First-principles data

DFT-r2SCAN predicts that the (010) surface plane of Pb3SeTe2 (space group C2/c, #15) (6.7 Å slab) has a surface energy of 0.52 J/m².
DFT-PBEsol gives the (10-10) surface of Mo2CoNi2Si4 (space group P-3m1) (13.0 Å film) a surface energy of 2.00 J/m².
r2SCAN+D3(BJ)-ATM predicts that the (010) surface plane of Hg2Zn3Se3Te2 (space group Cm, #8) (6.3 Å slab) (remark: doubtful: it includes the strain energy of another functional's geometry) has a surface energy of 0.37 J/m².
SevenNet-l3i5 (machine-learned potential) predicts that the (110) surface of RuNi4Al5 (space group C2/m) (7.7 Å film) has a surface energy of 1.71 J/m².
SevenNet-l3i5 (machine-learned potential) gives the (010) surface of Cs2CaClI3 (space group Immm) (6.0 Å film) a surface energy of 0.05 J/m².
DFT (LDA) gives the (110) surface plane of Ag4CuAl3 (space group P2/m, #10) (9.8 Å slab) (remark: doubtful: it includes the strain energy of another functional's geometry) a surface energy of 1.18 J/m².
MACE-MPA-0 (machine-learned potential) gives the (110) surface plane of Sc2Zr2O7 (space group C2/m, #12) (15.8 Å slab) (remark: doubtful: the cells may differ in a second way, such as a distortion that only some of them made, so their differences needn't come from the stated change) a surface energy of 0.57 J/m².
DFT-PBEsol predicts that the (11-20) surface plane of Co4NiAl3 (space group R3m, #160) (6.5 Å slab) has a surface energy of 1.95 J/m².
DFT-HSE06 gives the (100) surface plane of Cu8Sn (space group I4/mmm, #139) (7.8 Å slab) (remark: doubtful: it includes the strain energy of another functional's geometry) a surface energy of 1.34 J/m².
DFT (LDA) predicts that the (100) surface of Ca2CuO3 (space group Immm) (8.1 Å film) (remark: doubtful: it includes the strain energy of another functional's geometry) has a surface energy of 1.76 J/m².
DFT-PBEsol gives the (100) surface plane of Cu2CdSiS4 (space group I-42m, #121) (8.1 Å slab) a surface energy of 0.91 J/m².
optPBE-vdW gives the (11-20) surface plane of W2TiSiC4 (space group P3m1, #156) (6.4 Å slab) (remark: doubtful: it includes the strain energy of another functional's geometry) a surface energy of 1.54 J/m².
DFT-r2SCAN gives the (11-20) surface plane of MgSnF6 (space group R-3, #148) (10.6 Å slab) a surface energy of 0.84 J/m².
DFT-PBEsol predicts that the (11-20) surface plane of MgCd4S2Te3 (space group R3m, #160) (6.6 Å slab) has a surface energy of 0.31 J/m².
DFT-r2SCAN gives the (11-20) surface plane of MgCdSe2 (space group R-3m, #166) (3.9 Å slab) a surface energy of 0.46 J/m².
WC predicts that the (100) surface plane of BaAg4Sb2 (space group P42/mnm, #136) (4.2 Å slab) has a surface energy of 0.84 J/m².